Computed values

When interstitial H near the interface of pseudomorphic Si0.5Ge0.5 on Si(001) (1.4 Å into the Si from interface 1, bonded to 2 Si at charge +1, bonded to 1 Si at charge -1) is calculated with TASK (remark: one site in one model; one charge is only metastable; the same calculation in HSE06 missed its lab check), the Fermi level position above the Si0.5Ge0.5 VBM where the stable charge state changes between 0 and -1 is -0.09 eV.